DFT results

| compound | symmetry | method | remark | double-layer capacitance (RPBE) [μF/cm²] | DFT-RPBE potential of zero charge (pzc) [V] |
|---|---|---|---|---|---|
| Pd3Se4 | C2/m | RPBE | on (001) | 12.4 | 0.45 |
| SnCuPSe | R3m | RPBE | on (0001) | 11.1 | -0.42 |
| wilkmanite (Ni3Se4) | C2/m | RPBE | on (001) | 13.7 | 0.24 |
| zirconium manganese germanide ZrMn6Ge6 | P6/mmm | RPBE | on (0001) | 15.8 | -0.09 |
| indium telluride InTe | Fm-3m | RPBE | on (100) | 16.8 | -0.35 |
| palladium bismuth telluride Pd2BiTe | P-6m2 | RPBE | on (11−22) | 15.3 | -0.45 |
| In3SbTe2 | Immm | RPBE | on (103) | 14.4 | -0.53 |
| thallium bismuth selenide TlBi2Se4 | R-3m | RPBE | on (0001) | 13.1 | 0.74 |